formula  space group  functional  shear modulus [GPa]  Young's modulus [GPa]
KNaLiAs  #160  PBEsol  12  28
LiHoMgWN4  Pc  PBEsol  41  109